First-principles data

Q: What does r²SCAN give for the Nb_Mo defect in bcc molybdenum (remark: the same calculation in PBEsol missed its lab check)?
A: The relaxation volume is 2.0 Å³, the slope of the formation energy with tensile biaxial strain in the (110) plane is -39 meV/% and the slope of the formation energy with tensile strain under uniaxial stress along [100] is -18 meV/%.

Q: What does RPBE give for a vacancy of W in W (Im-3m) (in the lowest form on its migration path) (remark: the same calculation in PBEsol missed its lab check)?
A: The relaxation volume is -5.4 Å³.

Q: What does r²SCAN give for the Heᵢ defect in rock-salt titanium monocarbide (Fm-3m, cubic) (at the global minimum of its migration energy profile) (remark: not checked against measurements)?
A: The relaxation volume is 6.1 Å³.

Task: estimate the HSE result for a Ge_Ga-Hᵢ pair in monoclinic gallia (ground-state configuration in each charge state) (remark: the pair may not be bound; not checked against measurements).
Answer: relaxation volume (charge +2, Fermi level at the valence band top) 2.0 Å³, relaxation volume (charge +2, Fermi level at the conduction band bottom) 16.8 Å³, slope of the formation energy with tensile biaxial strain in the (001) plane (charge +2, Fermi level at the valence band top) -46 meV/% and slope of the formation energy with tensile strain under uniaxial stress along [100] (charge +2, Fermi level at the valence band top) -19 meV/%

Q: What does RPBE give for the Be_Rh defect in Rh (metallic rhodium) (Fm-3m, cubic) (remark: the same calculation in PBEsol missed its lab check)?
A: The relaxation volume is -4.0 Å³, the slope of the formation energy with tensile biaxial strain in the (111) plane is 89 meV/% and the slope of the formation energy with tensile strain under uniaxial stress along [100] is 24 meV/%.

Task: estimate the r²SCAN result for the Ni_Si defect in beta-silicon carbide (ground-state configuration in each charge state) (remark: not checked against measurements).
Answer: relaxation volume (charge +1, Fermi level at the valence band top) 0.7 Å³, relaxation volume (charge +1, Fermi level at the conduction band bottom) 0.3 Å³, slope of the formation energy with tensile biaxial strain in the (001) plane (charge +1, Fermi level at the valence band top) -14 meV/%, slope of the formation energy with tensile strain under uniaxial stress along [110] (charge +1, Fermi level at the valence band top, minimum over orientations) -7 meV/% and slope of the formation energy with tensile strain under uniaxial stress along [110] (charge +1, Fermi level at the valence band top, maximum over orientations) -7 meV/%

Task: estimate the r²SCAN result for interstitial Na in zinc-blende InP (F-43m) (in the lowest form on its migration path) (remark: this method missed its lab check).
Answer: relaxation volume (charge +1, Fermi level at the valence band top) 17.0 Å³ and relaxation volume (charge +1, Fermi level at the conduction band bottom) 30.7 Å³

Task: estimate the r²SCAN result for the Si_Al defect in RhAl (rhodium aluminide) (Pm-3m, cubic).
Answer: relaxation volume (216-site supercell) -1.2 Å³, distance from the defect atom to the nearest Rh atom 2.53 Å and Bader charge of the Si defect atom 0.71 e

Q: What does r²SCAN give for N on O's site next to interstitial Cu in alpha-quartz SiO2 (P3221) (in its lowest form at each charge) (remark: not checked against measurements)?
A: The relaxation volume (charge +2, Fermi level at the valence band top) is 5.5 Å³ and the relaxation volume (charge +2, Fermi level at the conduction band bottom) is 35.3 Å³.

Task: estimate the r²SCAN result for interstitial H in zinc-blende SiGe (F-43m) (an ordered alloy, in the lowest form on its migration path) (remark: not checked against measurements).
Answer: relaxation volume (charge +1, Fermi level at the valence band top) 10.9 Å³ and relaxation volume (charge +1, Fermi level at the conduction band bottom) 8.1 Å³

Task: estimate the HSE result for a vanadium atom occupying a Ga lattice site in InGaZnO₄ (IGZO) (P2/m, monoclinic) (cation-ordered structure, lowest-energy configuration for each charge state) (remark: not checked against measurements).
Answer: relaxation volume (charge +1, Fermi level at the valence band top) 2.6 Å³ and relaxation volume (charge +1, Fermi level at the conduction band bottom) 6.3 Å³

Q: What does RPBE give for a Zn_Nb-v_Nb pair in Nb (niobium metal) (Im-3m, cubic) (at the global minimum of its migration energy profile) (remark: the same calculation in PBEsol missed its lab check)?
A: The relaxation volume is -11.4 Å³.

Task: estimate the r²SCAN result for vacancy-trapped hydrogen in Al (aluminum) (Fm-3m, cubic) (H in 3-fold Al coordination) (remark: rough, from a coarse k-mesh).
Answer: relaxation volume -0.8 Å³

Q: What does HSE give for a C_N-v_N pair in β-silicon nitride (ground-state configuration in each charge state) (remark: not checked against measurements)?
A: The relaxation volume (charge -1, Fermi level at the valence band top) is 0.6 Å³ and the relaxation volume (charge -1, Fermi level at the conduction band bottom) is -1.6 Å³.

Task: estimate the DD-r2SCAN result for Ca on In's site in bixbyite In2O3 (Ia-3) (in its lowest form at each charge) (remark: not checked against measurements).
Answer: relaxation volume (charge -1, Fermi level at the valence band top) 5.6 Å³, relaxation volume (charge -1, Fermi level at the conduction band bottom) -0.1 Å³, slope of the formation energy with tensile biaxial strain in the (001) plane (charge -1, Fermi level at the valence band top) -64 meV/%, slope of the formation energy with tensile strain under uniaxial stress along [110] (charge -1, Fermi level at the valence band top, minimum over orientations) -26 meV/% and slope of the formation energy with tensile strain under uniaxial stress along [110] (charge -1, Fermi level at the valence band top, maximum over orientations) -18 meV/%

Task: estimate the r²SCAN result for a C_N-Ge_Al pair in w-aluminum nitride (ground-state configuration in each charge state) (remark: not checked against measurements).
Answer: relaxation volume (charge -2, Fermi level at the valence band top) 12.4 Å³, relaxation volume (charge -2, Fermi level at the conduction band bottom) -1.1 Å³, slope of the formation energy with tensile biaxial strain in the (001) plane (charge -2, Fermi level at the valence band top) -352 meV/%, slope of the formation energy with tensile strain under uniaxial stress along [100] (charge -2, Fermi level at the valence band top, minimum over orientations) -143 meV/% and slope of the formation energy with tensile strain under uniaxial stress along [100] (charge -2, Fermi level at the valence band top, maximum over orientations) -117 meV/%

Task: estimate the HSE result for the F_O defect in rhombohedral perovskite lanthanum aluminum oxide (ground-state configuration in each charge state) (remark: rough, as the host's stress is far from linear; not checked against measurements).
Answer: relaxation volume (charge +1, Fermi level at the valence band top) 1.1 Å³, relaxation volume (charge +1, Fermi level at the conduction band bottom) -0.4 Å³, slope of the formation energy with tensile biaxial strain in the (001) plane (charge +1, Fermi level at the valence band top) -20 meV/%, slope of the formation energy with tensile strain under uniaxial stress along [100] (charge +1, Fermi level at the valence band top, minimum over orientations) -11 meV/% and slope of the formation energy with tensile strain under uniaxial stress along [100] (charge +1, Fermi level at the valence band top, maximum over orientations) -1 meV/%

Q: What does r²SCAN give for a C_O-F_O pair in HfZrO₄ (HZO) (Pc, monoclinic) (chemically ordered alloy, most stable configuration at every charge state) (remark: not checked against measurements)?
A: The relaxation volume (charge +1, Fermi level at the valence band top) is 7.2 Å³, the relaxation volume (charge +1, Fermi level at the conduction band bottom) is 9.3 Å³, the slope of the formation energy with tensile biaxial strain in the (001) plane (charge +1, Fermi level at the valence band top) is -85 meV/% and the slope of the formation energy with tensile strain under uniaxial stress along [100] (charge +1, Fermi level at the valence band top) is 22 meV/%.

Task: estimate the HSE result for the Ni_Al defect in corundum (aluminium oxide) (ground-state configuration in each charge state) (remark: not checked against measurements).
Answer: relaxation volume (charge 0) 1.3 Å³

Q: What does GGA-PBEsol give for the Ta_Co defect in epsilon-cobalt monosilicide (remark: not checked against measurements)?
A: The relaxation volume is 13.1 Å³, the local moment on the solute is 0.0 μB, the change in the total moment from the defect is 0.0 μB, the slope of the formation energy with tensile biaxial strain in the (001) plane is -240 meV/% and the slope of the formation energy with tensile strain under uniaxial stress along [100] is -86 meV/%.

Task: estimate the DD-r2SCAN result for B on C's site next to Si on C's site in C (Fd-3m) (in its lowest form at each charge).
Answer: relaxation volume (charge 0) 10.3 Å³, slope of the formation energy with tensile biaxial strain in the (001) plane (charge 0) -539 meV/%, slope of the formation energy with tensile strain under uniaxial stress along [110] (charge 0, minimum over orientations) -305 meV/% and slope of the formation energy with tensile strain under uniaxial stress along [110] (charge 0, maximum over orientations) -229 meV/%

Task: estimate the r²SCAN result for the Hᵢ defect in TiSi₂ (titanium disilicide) (Cmcm, orthorhombic).
Answer: relaxation volume (216-site supercell) 3.4 Å³, distance from the defect atom to the nearest Si atom 1.71 Å and Bader charge of the H defect atom -0.69 e

Task: estimate the r²SCAN result for the Ti_Al defect in Mo₃Al (Pm-3n, cubic).
Answer: relaxation volume (216-site supercell) 3.0 Å³, distance from the defect atom to the nearest Mo atom 2.78 Å and Bader charge of the Ti defect atom 1.21 e

Q: What does GGA-PBEsol give for a B_Y-v_Y pair in cubic yttrium(III) oxide (at the global minimum of its migration energy profile) (remark: a rival form or path lies close; not checked against measurements)?
A: The relaxation volume (charge -3, Fermi level at the valence band top) is 7.2 Å³ and the relaxation volume (charge -3, Fermi level at the conduction band bottom) is -5.1 Å³.